DFT (PBEsol) predicts that Ni2AuIn4 [R-3m] has a bulk elastic modulus of 95 GPa.

Stillinger-Weber (force field) gives CdZn$_{6}$Te$_{7}$ [R3m] a bulk elastic modulus of 50 GPa.